We ran r2SCAN on the 237Np Mössbauer parameters of orthorhombic FNp3O7 (space group Cmmm, No. 65) and found that its site-averaged isomer shift δIS (rel. to NpAl2) is -34 mm/s.

We ran r2SCAN on the 237Np Mössbauer parameters of triclinic Cs2Np3O12Pa (space group P-1, No. 2) and found that its site-averaged isomer shift δIS (rel. to NpAl2) is -52 mm/s.

When the 237Np Mössbauer spectrum of Rb2YNp3O12 (space group P-1) is calculated with r2SCAN, the site-averaged isomer shift δIS (rel. to NpAl2) is -67 mm/s.

We ran r2SCAN on the 237Np Mössbauer parameters of monoclinic Np3O12Rb2Zn (space group C2/m, No. 12) and found that its site-averaged isomer shift δIS (rel. to NpAl2) is -74 mm/s.